With DFT-PBEsol, we obtain for Cu<sub>2</sub>SiS<sub>2</sub>Te [Imm2] (constrained to the Cu<sub>2</sub>GeS<sub>2</sub>Te lattice) a transverse acoustic velocity v<sub>T</sub> in polycrystalline form of 2.663 km/s and a Debye characteristic temperature from elastic data of 323.0 K.

With SevenNet-0 (machine-learned potential), we obtain for LaPtSbO<sub>6</sub> [P-31m] a transverse acoustic velocity v<sub>T</sub> in polycrystalline form of 2.269 km/s and a Debye characteristic temperature from elastic data of 311.5 K.

Calculations on NaCuI<sub>6</sub> (sodium copper iodide) [P-1] with DFT (r2SCAN) yield a transverse acoustic velocity v<sub>T</sub> in polycrystalline form of 0.970 km/s and a Debye characteristic temperature from elastic data of 91.85 K.

Calculations on TaMnAl<sub>2</sub> intermetallic [P4/mmm] with HSEsol (remark: doubtful: it relaxed to a cell whose proportions differ from the given one's by over 8%) yield a transverse acoustic velocity v<sub>T</sub> in polycrystalline form of 3.127 km/s and a Debye characteristic temperature from elastic data of 414.8 K.

With DFT (r2SCAN), we obtain for Mn<sub>6</sub>GaGe (manganese gallium germanide) [P-6m2] a transverse acoustic velocity v<sub>T</sub> in polycrystalline form of 2.973 km/s and a Debye characteristic temperature from elastic data of 399.3 K.

With PET-MAD-S 1.6+D3(BJ) (machine-learned potential), we obtain for BaSrCaPbSe<sub>4</sub> [P-1] (P-1 ordered phase) a transverse acoustic velocity v<sub>T</sub> in polycrystalline form of 2.334 km/s and a Debye characteristic temperature from elastic data of 247.7 K.

With DFT-PBEsol, we obtain for BeZn<sub>2</sub>SSe<sub>2</sub> [Imm2] a transverse acoustic velocity v<sub>T</sub> in polycrystalline form of 2.772 km/s and a Debye characteristic temperature from elastic data of 342.4 K.

Calculations on Mn<sub>5</sub>B<sub>3</sub> (manganese boride) [I4/mcm] with DFT (r2SCAN) yield a transverse acoustic velocity v<sub>T</sub> in polycrystalline form of 4.890 km/s and a Debye characteristic temperature from elastic data of 766.6 K.